Calculated properties

| crystal | space group | theory | calculated electronic band gap [eV] |
|---|---|---|---|
| MgBe5S2Te4 | P3m1 | TPSSh | 1.37 |
| Ti2MnIn | Cmmm | DFT (LDA) | 0.00 |